Simulation summary

| compound | symmetry | system | observed | theory | remark | ionization energy [eV] |
|---|---|---|---|---|---|---|
| dibismuth tritelluride | R-3m | nanosheet, 2 layers | Bi2Te3 (R-3m): ionisation energy 5.3 eV (photoemission threshold) | LDA | - | 5.23 |
| TiSnS4 | Imma | (110) surface, 5.0 Å film | - | HSE06 | - | 6.55 |
| InSbSeTe2 | R3m | nanosheet, 2 layers | - | PBE+D3(BJ) | - | 5.23 |
| NaBiF4 | R-3m | (11-20) surface, 8.0 Å film | - | r2SCAN | - | 6.68 |
| SnGeO4 | P21/c | (010) surface, 9.3 Å film | - | revPBE | - | 7.66 |
| Y4InN5(010) surface | Immm | 7.3 Å film | - | optB88-vdW | - | 3.71 |
| SO6I2 | C2/c | nanosheet, 1 layer | - | PBE+D3(BJ) | - | 7.39 |
| 1T-platinum(IV) selenide | P-3m1 | nanosheet, 1 layer | - | LDA | - | 5.89 |
| aluminium nitride(110) surface | F-43m | 10.9 Å film | AlN (P63mc): ionisation energy 9.5 eV (air-exposed epitaxial film, unchanged after sputter and anneal, synchrotron ARUPS) | HSE06@PBE | - | 6.52 |
| rhombohedral dibismuth triselenide | R-3m | nanosheet, 1 layer | - | r²SCAN+D3(BJ) | - | 6.19 |
| 6H-zinc monosulfide(10-10) surface | P6_3mc | 4.4 Å film | ZnS (phase not stated): ionisation energy 7.5 eV | r2SCAN | - | 5.13 |
| In3Al2PAs4(010) surface | Cm | 8.4 Å film | - | HSE03 | - | 5.51 |
| Ba2OS | P3m1 | (11-20) surface, 4.6 Å film | - | LDA | - | 4.04 |
| ordered Ge0.25Si0.75(100) surface | P2/m | 12.8 Å film, hydrogen-capped | - | PBE | - | 4.68 |
| ordered GaSe0.75S0.25 | Cm | nanosheet, 1 layer | - | HSE06@PBE | doubtful | 6.29 |
| polar orthorhombic zirconium(IV) oxide(100) surface | - | 10.5 Å film | - | PBE0@PBE | - | 8.92 |
| Ge2N2O(110) surface | Cmc2_1 | 4.9 Å film | - | HSE06@PBE | - | 7.52 |
| ordered Si0.5Sn0.5(110) surface | F-43m | 12.7 Å film, hydrogen-capped | - | HSE06@PBE | - | 4.76 |
| 3R-molybdenum(IV) selenide | - | nanosheet, 1 layer | - | HSEsol | - | 5.81 |
| HfSn3S8 | - | nanosheet | - | HSE06@PBE | - | 7.37 |
| BaH2 | Pnma | (010) surface, 8.2 Å film | - | r2SCAN | - | 4.00 |
| 3C-carborundum(110) surface | F-43m | 12.3 Å film, hydrogen-capped | - | PBE | - | 5.08 |
| zinc tin nitride(11-20) surface | R3m | 5.1 Å film | - | LDA | - | 5.37 |
| 4H-SnS2 | P63mc | sheet, 1 layer | SnS2 (P-3m1): ionisation energy 6.44 eV (single crystal, 300 K, slight surface contamination, possible band bending, XPS) | rSCAN | - | 7.13 |